First-principles data

free-standing (001) slab of monoclinic (P21/c) HfO2 with 3 cation layers, without adsorbed species; one-shot HSE06 on r2SCAN+rVV10 orbitals and geometries (remark: not checked against measurements; it may have no barrier to the lower form; only metastable); surface energy per unit area (mean of both faces) 1.84 J m⁻²; energy above the bulk monoclinic (P21/c) polymorph 1007.1 meV per cation
vacuum-separated ZrO2 (010) slab containing 6 cation planes and constructed from the non-centrosymmetric orthorhombic structure (space group Pca2_1), clean slab at -3% equibiaxial strain, polar axis along [001]; HSE06 on r2SCAN+rVV10 geometries (remark: not checked against measurements); surface energy per unit area (mean of both faces, relative to the equally strained crystal) 1.74 J m⁻²; ΔE vs. unstrained bulk m-phase (P21/c) 593.2 meV per cation; E_bulk(parent crystal, same strain) − E_bulk(monoclinic P21/c, unstrained) 137.8 meV per cation; size of the vacuum-level shift from one face to the other 0.05 eV